Q: What does r²SCAN give for a pair made of a substitutional P impurity at the N site and F in an interstitial position (P$_\text{N}$–F$_\text{i}$) in wurtzite gallium mononitride (space group P6$_{3}$mc) (in its lowest form at each charge) (remark: not checked against measurements)?
A: The lowest eigenvalue of the elastic dipole tensor in charge state -1, with the Fermi level at the VBM (positive for lattice expansion) is 24.8 eV, the intermediate principal double-force moment of the defect (elastic dipole, positive = expansive), charge -1, Fermi level at the top of the valence band is 26.7 eV and the largest eigenvalue of the defect force-dipole tensor at charge -1, with the Fermi level at the valence band edge (positive when the defect expands the lattice) is 30.7 eV.

Q: What does HSE06 give for N on O's site next to a vacancy of Y in cubic Y2O3 (space group Ia-3) (in its lowest form at each charge) (remark: not checked against measurements)?
A: The lowest eigenvalue of the elastic dipole tensor in charge state +2, with the Fermi level at the VBM (positive for lattice expansion) is 0.3 eV, the intermediate principal double-force moment of the defect (elastic dipole, positive = expansive), charge +2, Fermi level at the top of the valence band is 4.3 eV and the largest eigenvalue of the defect force-dipole tensor at charge +2, with the Fermi level at the valence band edge (positive when the defect expands the lattice) is 6.5 eV.

Q: What does r²SCAN give for a pair made of a substitutional F impurity at the O site and H in an interstitial position (F$_\text{O}$–H$_\text{i}$) in cubic scandium sesquioxide (in its lowest form at each charge) (remark: the pair may not be bound; not checked against measurements)?
A: The lowest eigenvalue of the elastic dipole tensor in charge state +2, with the Fermi level at the VBM (positive for lattice expansion) is 3.1 eV, the intermediate principal double-force moment of the defect (elastic dipole, positive = expansive), charge +2, Fermi level at the top of the valence band is 5.0 eV and the largest eigenvalue of the defect force-dipole tensor at charge +2, with the Fermi level at the valence band edge (positive when the defect expands the lattice) is 7.3 eV.

Q: What does DD-r2SCAN give for a substitutional Mn impurity at the Zr site (Mn$_\text{Zr}$) in monoclinic zirconium(IV) oxide (in its lowest form at each charge) (remark: the supercell may bias an open shell's anisotropy; not checked against measurements)?
A: The lowest eigenvalue of the elastic dipole tensor in charge state -1, with the Fermi level at the VBM (positive for lattice expansion) is -6.6 eV, the intermediate principal double-force moment of the defect (elastic dipole, positive = expansive), charge -1, Fermi level at the top of the valence band is 0.6 eV and the largest eigenvalue of the defect force-dipole tensor at charge -1, with the Fermi level at the valence band edge (positive when the defect expands the lattice) is 1.5 eV.